{"compound": "Ga₂Ag₂Eu", "space_group": "I4/mmm, #139", "method": "WC", "mean density of states in a window of roughly ±0.2 eV centred on EF [states/eV per atom]": 1.167, "spin polarization P close to the Fermi level [%]": 51.25, "maximum local spin moment [μB]": 6.676}
{"compound": "C₆H₂Cl₂O₄", "space_group": "P2₁/c, #14", "system": "external pressure of 6 GPa", "method": "TASK", "calculated Eg^dir [eV]": 1.036}
{"compound": "Li2MnSiSe4", "space_group": "I-42m", "system": "+2.25% biaxial strain in the (001) plane", "method": "r²SCAN", "average electron effective mass [m_e]": 1.51}
{"compound": "CaI₂", "space_group": "Pnma, #62", "method": "HSE06", "average electron effective mass [m_e]": 0.70}